Formula & Space group & Theory & Result \\
\hline
Mg$_3$Rh$_2$Y$_3$Zn & No. 189 & r2SCAN & single-crystal elastic constant C11 105 GPa; single-crystal elastic constant C12 56.5 GPa; single-crystal elastic constant C13 63.8 GPa; single-crystal elastic constant C33 101 GPa; single-crystal elastic constant C44 38.0 GPa \\
LaPd$_2$Sn$_2$ & No. 139 & r2SCAN & Drude plasma frequency 5.09 eV; RMS Fermi velocity 6.62 ×10⁵ m/s; ρ$_0$ × λ 13.6 ×10⁻¹⁶ Ω m²; ħω_p,min 4.66 eV; ħω_p (max) 5.85 eV; resistivity scaling figure of merit ρλ for the best axis 10.5 ×10⁻¹⁶ Ω m² \\
Ge$_3$SnSr$_2$ & No. 62 & r2SCAN & DOS(E$_F$) 0.26 per eV per atom \\
Ca2Ir2Sn & C2/c & r2SCAN & mean atoms-in-molecules (AIM) basin volume for Ca 13.9 Å3; mean atoms-in-molecules (AIM) basin volume for Ir 29.5 Å3; mean atoms-in-molecules (AIM) basin volume for Sn 25.2 Å3 \\
Pt$_3$Si$_2$Y & No. 12 & r2SCAN & DOS at E$_F$ with SOC 0.46 per eV per atom; atomization energy per atom with SOC 5.89 eV/atom \\
AgBr$_2$Cl$_6$ & No. 15 & r2SCAN+rVV10 & net spin moment 0.00 μB per atom \\
Au$_2$V$_3$ & No. 139 & r2SCAN & mean atoms-in-molecules (AIM) basin volume for V 12.2 Å3; mean atoms-in-molecules (AIM) basin volume for Au 19.7 Å3 \\
Dy3NiGaS7 & P63 & r2SCAN & DOS effective mass m$_d$* of the conduction band 6.3 m_0; effective DOS N$_c$ (T = 300 K) 4e+20 per cm³; spacing of the two lowest conduction bands in the spin channel of the CBM 0.00 eV; hole eff. mass 2.3 m_0; hole density-of-states effective mass 6.1 m_0; effective density of states for holes at room temperature 3.8e+20 per cm³ \\
C$_{10}$H$_{12}$BrNO$_2$ & No. 4 & r2SCAN+rVV10 & DOS effective mass m$_d$* of the conduction band 7.9 m_0; effective DOS N$_c$ (T = 300 K) 5.5e+20 per cm³; CB1–CB2 separation 0.00 eV; hole eff. mass 13 m_0; hole density-of-states effective mass 15 m_0; effective density of states for holes at room temperature 1.4e+21 per cm³ \\
BaUZrS6 & P-31c & r2SCAN+rVV10 & ΔH$_f$ -1.73 eV/atom \\
Cd2MnSe3 & Cc & r2SCAN+rVV10 & volume 27.1 Å3/atom \\
Ba$_2$Cu$_3$NaO$_6$ & No. 69 & r2SCAN & B$_0$ 81 GPa \\